CaCuI(0001) surface (P-3m1) by r2SCAN -> work function 4.31 eV
K3ReO5 (P3121) by derived from HSE06, and from the study of self-trapping (r2SCAN, with the carrier's self-interaction removed), with any spin-orbit correction -> calculated band gap, with any spin-orbit shift, less the depth of the self-trapped hole's level 1.20 eV
FeInGaO4 (P2/m) by r2SCAN+U -> density 6.08 g/cm³, energy above competing phases 5 meV/atom
Sr3Bi2Se6 (R-3m) by r2SCAN+rVV10 -> volume 29.8 Å³/atom